Calculated properties

Cu2Ti [Cmcm] was studied in HSE06 (remark: doubtful: it includes the strain energy of another functional's geometry), where its energy relative to the P6/mmm phase equals -29.42 meV atom⁻¹.